First-principles data

Compound; Symmetry; Case; Method; Longest distance from O to its first shell of neighbours [Å]; Mean transverse strain [%]
Nb3MoO8; C222; +1.5% uniaxial strain along [001]; DFT (PBEsol); 2.171; -0.532